First-principles data

With DFT-LDA, we obtain for a (11-20) slab of C₃Hf₄ [R-3m] (slab thickness = 8.2 Å) a work function φ of 3.2 eV.